Calculated properties

InCuLu(10$\bar{1}$0) surface (space group P$\bar{6}$2m), 6.3 Å slab
functional: BEEF-vdW
WF: 3.57 eV

TiPdNiSn (space group F-43m), (110) surface, 11.0 Å film
functional: WC
WF: 4.24 eV

TiNaS$_{2}$, (11$\bar{2}$0)-oriented film, thickness t ≈ 10 Å
functional: HSE12
remark: doubtful: this k-mesh is coarse for a metal
WF: 3.59 eV

Al$_{3}$Cu$_{2}$NiHfSc$_{2}$(010) surface (space group Amm2), 17.9 Å slab
functional: mBEEF
WF: 3.62 eV

Co$_{2}$SrSb$_{2}$(101) surface (space group I4/mmm), 4.0 Å slab
functional: DFT-PBEsol
WF: 4.29 eV

NiCuO$_{2}$, (100)-oriented film, ca. 7 Å thick, in the ordered crystal's own setting
functional: DFT-PBEsol
WF: 4.89 eV

CaPd2GaGe (space group P4/nmm), (100) surface, 8.3 Å film
functional: mBEEF
WF: 3.92 eV

SnCu$_{2}$Sc$_{2}$(110) surface (space group Cmmm), 15.8 Å slab
functional: vdW-DF3-opt1
WF: 3.54 eV